Simulation summary

polar orthorhombic Hf$_{0.5}$Zr$_{0.5}$O$_{2}$ (space group Pca2₁), clamped to the polar phase's (011) plane at -1% biaxial strain, in its own lowest orientation, one quasi-random Hf16Zr16O64 cell / r²SCAN (remark: not checked against measurements) / calculated band gap 4.58 eV
monoclinic ZrO$_{2}$, F$_\text{i}$-Nb$_\text{Zr}$ complex, charge -1, spin 1/2, about C1 symmetry, nucleus: Zr with 7 O at 2.04 to 2.30 Å, 3.8 Å from the atom with the most spin / r2SCAN on HSE06 geometries (remark: hardly checked against measurements for such a metal; the isotropic part lacks core polarization; in a test radical the isotropic part was over 25% off the all-electron value) / axial ⁹¹Zr hyperfine coupling b (A∥ = a + 2b) -0.98 MHz
C (Fd-3m), Mg on C's site next to O on C's site, charge 0, spin 1, about Cs symmetry / DD-PBE0 on HSE06 geometries (remark: the ground state is unsure) / net spin on all the C atoms 1.83 electrons / net spin on all the Mg atoms 0.07 electrons / net spin on all the O atoms 0.10 electrons
SiO$_{2}$(101) (α-cristobalite, 4.9 single silanols/nm²), band of the scissor of SiH2 bonded to I and O (one mode per cell) at the reacting site before the step O-SiH2I* + H2O → O-SiH2(OH)* + HI (earlier: SiH2I2 binds at O-H and loses I as HI), 1.6 nm² cell / r2SCAN+rVV10 (remark: not checked against measurements) / infrared intensity (per cell, field normal to the surface) 8.3 km/mol
wurtzite GaN (P6$_{3}$mc), Zn$_\text{Ga}$-Fe$_\text{Ga}$ complex, charge 0, spin 2, about C1 symmetry, nucleus: N with 1 Fe at 1.95 Å and 3 Ga at 1.95 to 1.97 Å, 1.95 Å from the atom with the most spin / r2SCAN on HSE06 geometries (remark: in a test radical the isotropic part was over 25% off the all-electron value) / isotropic ¹⁴N hyperfine coupling a 8.49 MHz / axial ¹⁴N hyperfine coupling b (A∥ = a + 2b) 1.54 MHz
amorphous Ga-Zn oxide (Ga:Zn = 2:1), O atom (bonded to 2 Ga and 1 Zn; 2.94 Å from the defect) at an O vacancy (charge 0; the missing O was bonded to 2 Ga and 1 Zn; nearest metals Ga at 1.4 Å, Ga at 1.5 Å, Zn at 2.1 Å, Zn at 3.1 Å and Ga at 3.1 Å) / LAK on r2SCAN geometries (remark: such values missed their lab check; a learned potential made the glass) / quadrupole coupling C_Q of ¹⁷O 4.06 MHz
a parallel bilayer of CdCl2 on ZrSe2 sliding from AbC AbC to AbC BcA stacking, sites lettered from the bottom, anions in capitals, strained to a common lattice / LDA (remark: not checked against measurements; the LDA lacks long-range dispersion) / interlayer binding energy (in AbC AbC stacking) 9.20 meV/Å²
a-GaZnO (Ga:Zn = 1:1), Ga atom (bonded to 4 O; 3.51 Å from the defect) at interstitial H (charge -1; as H on metal; nearest metals Zn at 1.6 Å, Zn at 1.8 Å, Ga at 3.1 Å, Ga at 3.1 Å and Zn at 3.3 Å) / HSE06 on r2SCAN geometries (remark: such values missed their lab check; a learned potential made the glass; usually not the lowest form at this charge) / quadrupole coupling C_Q of ⁷¹Ga -18.2 MHz
aqueous-phase Si–N bond cleavage of Si(OSiH$_{3}$)$_{3}$–NHSiH$_{3}$ (silicon oxynitride cluster) by HF alongside HCl, 3 further explicit waters, etchant at 1 mol/L, its parts already together, associative path / PBE0-D3(BJ)/SMD//B3LYP-D4 (remark: this method missed its lab check) / Gibbs energy of the reactant complex relative to the separated reactants (25 °C) 15.9 kJ/mol / Gibbs energy of the first transition state relative to the separated reactants (Si-F forms and 2 H transfers, 25 °C) 43.6 kJ/mol / Gibbs energy of the intermediate relative to the separated reactants (adduct, 25 °C) 3.7 kJ/mol / Gibbs energy of the second transition state relative to the separated reactants (Si-N breaks, 25 °C) 17.7 kJ/mol / Gibbs energy of the product complex relative to the separated reactants (25 °C) -48.5 kJ/mol
one oxygen atom introduced into the amorphous Ta$_{50}$Si$_{20}$N$_{30}$ structure, mean over cells, without zero-point energy / PBEsol on rescaled r2SCAN geometries (remark: not checked against measurements; a most stable site has a host atom moved to another place, and a lower one may have been missed; the glass itself settled at a site, which makes this unsure; a site's energy may be too low, if the glass itself settled; a learned potential made the glass) / solution energy at the most stable site (per atom, from triplet O2 gas) -3.78 eV
self-trapped holes (a peroxide at charge +2) in amorphous In-Ga oxide (In:Ga = 1:5), on atoms within a few Å of an O site at the top of the valence band, originally bonded to Ga at 1.77 Å, Ga at 1.78 Å / r²SCAN (remark: a learned potential made the glass; not checked against measurements, and a related check on crystals missed; a single hole may be bound too weakly; one site in one model) / effective correlation energy U -0.14 eV
HI adsorbed on Ru(0001) precovered with 1.3 dmbd per nm², 1.59 nm² cell, dmbd: 2,3-dimethylbutadiene / rev-vdW-DF2 / net Bader charge on the adsorbate -0.02 e / work function change on adsorption -0.14 eV / highest harmonic wavenumber of the adsorbate 1361 cm-1
Al1 Ru1 (Pm$\bar{3}$m), Cr$_\text{Al}$ / optB86b-vdW on r2SCAN geometries (remark: not checked against measurements) / solution energy (against bulk Cr and bulk Al) 1.18 eV
am-In$_{2}$O$_{3}$, In atom (bonded to 5 O; to 6 O without the defect; 2.82 Å from the defect) at an O vacancy (charge 0; the missing O was bonded to 4 In; nearest metals In at 1.9 Å, In at 2.1 Å, In at 2.3 Å, In at 2.8 Å and In at 3.9 Å) / LAK on r2SCAN geometries (remark: such values missed their lab check, which had only other elements; a learned potential made the glass; the structure isn't a minimum in HSE06; it may ionize in a larger cell) / quadrupole coupling C_Q of ¹¹⁵In 289 MHz
Al3 Ru2 (I4/mmm), vacancy-assisted Cr migration, on Al's site, paired with a vacancy of Al / PBEsol on r2SCAN geometries / magnetic moment of Cr (in the lowest state) 0 μB
HfO$_{2}$(001) (monoclinic, clean surface), surface Hf atom (bonded to 5 O, and to F of the adsorbate; 0.9 Å below the adsorbate-free surface's top heavy atom; one of 2 alike) beside reacted F2 (split into 2 × F (on Hf)), coverage 0.95 per nm² / r2SCAN ΔSCF on r2SCAN+rVV10 geometries (remark: its lab check passed, but had no case like this; the surface is metastable, as it has a lower form; other products may be lower; less sure for a transition metal in a compound) / core-level Hf 4f7/2 binding-energy shift (relative to the substrate's own line) 0.36 eV / initial-state part of the Hf 4f7/2 shift (relative to the substrate's own line) 0.13 eV / final-state (screening) part of the Hf 4f7/2 shift (relative to the substrate's own line) 0.23 eV